DFT results

Calculations on a vacuum-separated HfO₂ (110) slab containing 6 cation planes and constructed from the tetragonal structure (space group P42/nmc) (indices referred to a 3.6 × 3.6 × 5.2 Å cell, 2 O adsorbed as peroxide per 26 Å² surface cell on each side) with r2SCAN+rVV10 (remark: not checked against measurements; the bare film was held to its symmetry) yield an oxygen adsorption energy E_ads per adatom in the peroxo configuration, with respect to the clean film and O₂ (exothermic if negative) of -0.218 eV and an IE shift vs. bare film (from bulk Ev, avg. of both faces) of 0.19 eV.
Calculations on an unsupported (101) nanosheet comprising 8 cationic layers of orthorhombic Pca21-ZrO₂ (in-plane lattice biaxially strained by -3%, c is the polar axis, negative face decorated with H⁺ and positive face with OH⁻, each at 1 per 35 Å²) with PBEsol on r2SCAN+rVV10 geometries (remark: not checked against measurements; rough, as the bare film leaves this phase) yield a reaction energy relative to the bare film per pair of charges added to the surfaces, with uptake of H₂O (negative if favorable) of -2.665 eV.
With PBEsol on r2SCAN+rVV10 geometries, we obtain for an unsupported (001) nanosheet comprising 6 cationic layers of orthorhombic Pca21-Hf₀.₅Zr₀.₅O₂ (HF coverage of 1 per 26 Å² on each side, polar axis along [001], Hf and Zr on alternating planes, faces identified by the as-cut polarization) (remark: not checked against measurements; the film left that phase as it relaxed, and what it became depends on the search; rough, as the bare film leaves this phase) an E_ads per HF on the clean slab (negative if exothermic) of -1.969 eV.